Formula	Space group	Theory	Remark	Calculated energy gap [eV]
Y2Ru2CP2	C2/m	HSE	-	0.0
Eu3TiO6	Cmc2_1	r²SCAN	-	0.0
Y4CrOS6	Pmn2_1	HSE	-	2.0
CdAlIO6	P-31c	HSE	-	3.9
YSc5Al6	Immm	r²SCAN	-	0.0
Sr4TaVO8	Cmmm	HSE	-	2.7
Li2AgVCl6	R3	HSE	-	2.6
Ca2Sc2Sn2O	I4/mmm	HSE	-	0.0
RbFeOsO6	P312	r2SCAN+U	-	0.8
CuPdRhS4	Imma	HSE	-	0.5
Na3HoEr2Te6	C2/m	HSE	4f levels left out	1.8
Cs2PaSeI5	I4mm	HSE	-	2.6
V2OF7	Pc	r2SCAN+U+rVV10	-	1.4
InGaSeS	P3m1	HSE	-	1.4
SrLaAsO	Pmc2_1	HSE	-	0.9
Cs2Rb2P2O7	C2/m	HSE	-	6.3